Calculated properties

Ag<sub>12</sub>Cd<sub>6</sub>Sn<sub>4</sub>MoSiTe<sub>12</sub>Se<sub>12</sub> [C2]; HSE06; calculated energy gap: 0.56 eV
NiPdP4 [P21/c]; r2SCAN+rVV10; bulk modulus B: 157 GPa
KNa<sub>2</sub>Th<sub>2</sub>Mg<sub>4</sub>P<sub>4</sub>N<sub>2</sub>Cl [I4/mmm]; r2SCAN+rVV10; heat of formation: -1.30 eV atom⁻¹
Ti9N10 [Cmmm], (100) surface; r2SCAN; work function φ: 3.11 eV